* FeGeO3 in Cmcm, no. 63: CHGNet 0.3.0 (machine-learned potential) frequency of the lowest Γ-point optical mode (negative values denote imaginary frequencies) -88.86 cm^-1